Computed values

Task: estimate the HISS result for an N dangling bond (backed by two Si) with added H near the interface of SiO2 on Si3N4 (4.4 angstroms inside the Si3N4 (amorphous) from interface 1) (remark: one site in one model; shallow levels aren't counted; a lower structure may be missing).
Answer: Fermi-level-independent charge state in the band gap of amorphous Si3N4 0.00 e